compound & symmetry & theory & result \\
\hline
ordered Mg0.5Cd0.5GeP2 & I-4, No. 82 & DFT-r2SCAN & average Bader charge of Mg 1.62 e; average Bader charge of Cd 0.63 e; average Bader charge of Ge 0.79 e; average Bader charge of P -0.95 e \\
Sr3Al2Si3 & Cmcm & DFT-r2SCAN & average Bader charge of Sr 1.31 e; average Bader charge of Al 0.87 e; average Bader charge of Si -1.89 e \\
Rb2Na4P6O18·6H2O & P-1, No. 2 & DFT-r2SCAN & average Bader charge of Rb 0.91 e; average Bader charge of Na 0.90 e; average Bader charge of H 0.62 e; average Bader charge of P 3.85 e; average Bader charge of O -1.50 e \\
C14H10Au2CuN6 & P21/c, No. 14 & r²SCAN+rVV10 & average Bader charge of Cu 1.24 e; average Bader charge of Au 0.31 e; average Bader charge of C 0.39 e; average Bader charge of N -1.38 e; average Bader charge of H 0.10 e \\
ordered Rb2KSb0.5As0.5 & P-6m2, No. 187 & r²SCAN+rVV10 & average Bader charge of Rb 0.67 e; average Bader charge of K 0.69 e; average Bader charge of Sb -2.03 e; average Bader charge of As -2.04 e \\
Ag14ZnIn & Amm2 & DFT-r2SCAN & average Bader charge of Ag -0.04 e; average Bader charge of Zn 0.23 e; average Bader charge of In 0.40 e \\
TiVIr6 intermetallic & P4/mmm, No. 123 & DFT-r2SCAN & average Bader charge of Ti 1.64 e; average Bader charge of V 1.42 e; average Bader charge of Ir -0.51 e \\
YIr3P2 (yttrium iridium phosphide) & C2/m, No. 12 & DFT-r2SCAN & average Bader charge of Y 1.83 e; average Bader charge of Ir -0.50 e; average Bader charge of P -0.17 e \\
SrIn4Se7 & Pmn21 & r²SCAN+rVV10 & average Bader charge of Sr 1.60 e; average Bader charge of In 1.11 e; average Bader charge of Se -0.86 e \\
BiCmCl6 & C2, No. 5 & r²SCAN+rVV10 & average Bader charge of Bi 1.76 e; average Bader charge of Cm 2.05 e; average Bader charge of Cl -0.64 e \\
Rb2Al2Sb2O7 & P-3m1, No. 164 & DFT-r2SCAN & average Bader charge of Rb 0.87 e; average Bader charge of Al 2.57 e; average Bader charge of Sb 1.85 e; average Bader charge of O -1.51 e \\
C15H11NO2S & P-1, No. 2 & r²SCAN+rVV10 & average Bader charge of C 0.16 e; average Bader charge of H 0.07 e; average Bader charge of O -1.20 e; average Bader charge of N -1.29 e; average Bader charge of S 0.51 e \\
RbIrH2Cl8 & P-1, No. 2 & r²SCAN+rVV10 & average Bader charge of Rb 0.89 e; average Bader charge of Ir 1.39 e; average Bader charge of H 0.38 e; average Bader charge of Cl -0.38 e \\
C18H16O3 & P-1, No. 2 & r²SCAN+rVV10 & average Bader charge of C 0.12 e; average Bader charge of H 0.09 e; average Bader charge of O -1.18 e \\
BFO & R3m, No. 160 & r²SCAN+U & average Bader charge of Bi 1.91 e; average Bader charge of Fe 1.91 e; average Bader charge of O -1.27 e \\
NOClF4 & I4cm, No. 108 & r²SCAN+rVV10 & average Bader charge of N 1.02 e; average Bader charge of Cl 1.26 e; average Bader charge of O -0.31 e; average Bader charge of F -0.49 e \\
ScCoSb (scandium cobalt antimonide) & F-43m, No. 216 & DFT-r2SCAN & average Bader charge of Sc 1.51 e; average Bader charge of Co -0.77 e; average Bader charge of Sb -0.73 e \\
K2UTeO7 & P21/c, No. 14 & DFT-r2SCAN & average Bader charge of K 0.88 e; average Bader charge of U 3.06 e; average Bader charge of Te 3.44 e; average Bader charge of O -1.18 e \\
Sr2Au2Al intermetallic & Fdd2, No. 43 & DFT-r2SCAN & average Bader charge of Sr 1.35 e; average Bader charge of Au -1.84 e; average Bader charge of Al 0.98 e \\
Zr4AlGe (zirconium aluminum germanide) & P4/mcc, No. 124 & DFT-r2SCAN & average Bader charge of Zr 0.74 e; average Bader charge of Al -1.35 e; average Bader charge of Ge -1.61 e \\
C9H21O4P & P63, No. 173 & r²SCAN+rVV10 & average Bader charge of C -0.06 e; average Bader charge of H 0.12 e; average Bader charge of P 3.15 e; average Bader charge of O -1.27 e \\
SrAg2InAl & Imm2 & DFT-r2SCAN & average Bader charge of Sr 1.41 e; average Bader charge of Ag -0.85 e; average Bader charge of In -0.44 e; average Bader charge of Al 0.73 e \\
NbV2Al & P4/mmm & DFT-r2SCAN & average Bader charge of Nb -0.12 e; average Bader charge of V 0.18 e; average Bader charge of Al -0.24 e \\
Ba2RhBi6 intermetallic & P-3m1, No. 164 & r²SCAN+rVV10 & average Bader charge of Ba 1.23 e; average Bader charge of Rh -0.60 e; average Bader charge of Bi -0.31 e \\